Computed values

We ran r²SCAN on the (010) surface of Ti-Cu-Al compound Ti3Cu2Al (Pmmn) (16.7 Å thin film) (remark: doubtful: it includes the strain energy of another functional's geometry) and found that its surface formation energy is 2.17 J m⁻². We ran GGA-PBEsol on Ti2CN (010) (Pmmn) (6.4 Å thin film) and found that its surface formation energy is 1.65 J m⁻². We ran GGA-PBEsol on Nb3CN2 (100) (C2/m) (9.4 Å thin film) and found that its surface formation energy is 3.05 J m⁻². When the (100) surface of Mg6SiGe2 (Immm) (6.8 Å film) is calculated with SevenNet-0+D3(BJ) (machine-learned potential), the surface formation energy is 1.01 J m⁻². We ran GGA-PBEsol on the (001) surface of Y-Ru compound Y5Ru2 (C2/c) (3.6 Å thin film) and found that its surface formation energy is 1.26 J m⁻². We ran r²SCAN on Ta2As3P (010) (Cm) (5.0 Å thin film) (remark: doubtful: it includes the strain energy of another functional's geometry) and found that its surface formation energy is 1.83 J m⁻². When In2GaAl3P3As3 (010) (Cm) (18.2 Å thin film) is calculated with PET-OMAD-S (machine-learned potential), the surface formation energy is 0.76 J m⁻². When the (110) surface of tetrataenite (NiFe) (8.8 Å thin film) is calculated with RPBE (remark: doubtful: it includes the strain energy of another functional's geometry), the surface formation energy is 2.42 J m⁻². When Gd2O2Se (11-20) (P-3m1) (5.8 Å thin film) is calculated with GGA-PBEsol, the surface formation energy is 1.09 J m⁻². When the (001) surface of rock-salt TiN (Fm-3m) (12.6 Å film) is calculated with SevenNet-0 (machine-learned potential), the surface formation energy is 1.40 J m⁻². We ran RPBE on Co (001) (Fm-3m) (3.5 Å thin film) (remark: doubtful: it includes the strain energy of another functional's geometry) and found that its surface formation energy is 2.17 J m⁻². Experiment gives Co (Fm-3m) a mean surface energy of 1.95 J/m² (solid at melting point). We ran PET-OMat-S (machine-learned potential) on the (11-20) surface of MnTe (P63/mmc) (8.4 Å film) (remark: not the ground state) and found that its surface formation energy is 0.41 J m⁻². When the (110) surface of ZrSnS4 (zirconium tin sulfide) (Imma) (10.2 Å thin film) is calculated with TPSS (remark: doubtful: it includes the strain energy of another functional's geometry), the surface formation energy is 0.30 J m⁻². When the (110) surface of TiTaSi4 (F222) (6.3 Å film) is calculated with PET-OMat-S (machine-learned potential), the surface formation energy is 2.32 J m⁻². We ran r²SCAN on BPS4 (100) (I-4) (5.3 Å thin film) and found that its surface formation energy is 0.50 J m⁻². When the (11-20) surface of TiWC (P3m1) (6.0 Å film) is calculated with LDA (remark: doubtful: it includes the strain energy of another functional's geometry), the surface formation energy is 3.90 J m⁻². When the (11-20) surface of WMoB4 (tungsten molybdenum boride) (R3m) (9.0 Å thin film) is calculated with PET-MAD-S 1.6 (machine-learned potential), the surface formation energy is 2.97 J m⁻². When the (001) surface of Ti-Ru compound TiRu2 (I41/amd) (17.6 Å thin film) is calculated with GGA-PBEsol, the surface formation energy is 2.70 J m⁻². We ran GGA-PBEsol on the (111) surface of Rb2OsBr6 (rubidium osmium bromide) (Fm-3m) (11.9 Å thin film) and found that its surface formation energy is 0.08 J m⁻². We ran LAK on trigonal Te (0001) (13.9 Å thin film) (remark: doubtful: it includes the strain energy of another functional's geometry) and found that its surface formation energy is 0.52 J m⁻². When GeSiCSn (11-20) (R3m) (3.8 Å thin film) is calculated with SevenNet-l3i5 (machine-learned potential), the surface formation energy is 0.89 J m⁻². We ran GGA-PBE on the (10-10) surface of Zr-Ti compound ZrTi2 (P6/mmm) (16.1 Å thin film) (remark: doubtful: it includes the strain energy of another functional's geometry) and found that its surface formation energy is 2.04 J m⁻². We ran PET-OMat-S (machine-learned potential) on orthorhombic PtSi (001) (11.8 Å thin film) and found that its surface formation energy is 1.38 J m⁻². We ran PBE+D3(BJ) on the (0001) surface of A-type Lu2O3 (P-3m1) (11.4 Å film) (remark: doubtful: it includes the strain energy of another functional's geometry) and found that its surface formation energy is 1.03 J m⁻². We ran MACE-MPA-0 (machine-learned potential) on the (100) surface of BaMgGe (P4/nmm) (11.6 Å film) and found that its surface formation energy is 0.68 J m⁻². We ran GGA-PBE on the (010) surface of Sc3In2N5 (scandium indium nitride) (Immm) (4.6 Å thin film) and found that its surface formation energy is 0.90 J m⁻². When the (100) surface of Sr-Hg compound Sr3Hg2 (P4/mbm) (9.1 Å thin film) is calculated with GGA-PBE, the surface formation energy is 0.48 J m⁻². We ran LDA on Sc2TiSiO7 (010) (Cm) (12.9 Å thin film) and found that its surface formation energy is 1.47 J m⁻². We ran GGA-PBE on bcc Mo (110) (6.6 Å thin film) (remark: doubtful: it includes the strain energy of another functional's geometry) and found that its surface formation energy is 3.03 J m⁻². In the lab, Mo (Im-3m) shows a mean surface energy of 2.6 J/m². When the (11-20) surface of Ga2O3 (gallium oxide) (R-3) (7.6 Å thin film) is calculated with GGA-PBE, the surface formation energy is 0.95 J m⁻². We ran r²SCAN on L21 NbNi2Al (110) (8.4 Å thin film) and found that its surface formation energy is 2.11 J m⁻². We ran MACE-MPA-0 (machine-learned potential) on the (100) surface of HfTiO4 (C2/m) (10.2 Å film) and found that its surface formation energy is 0.89 J m⁻².